Calculated properties

V4PS8 (F-43m), Cr substituting for V, 1 in 8 by PBEsol+DMFT -> largest lasting moment of a d shell in the paramagnet 0.614 μB, largest instantaneous moment of a d shell 1.881 μB
CaFeSn3 (I4mm), neutral Sn vacancy (2-fold site), 25-atom supercell by PBEsol+DMFT -> largest lasting moment of a d shell in the paramagnet 2.004 μB, largest instantaneous moment of a d shell 2.389 μB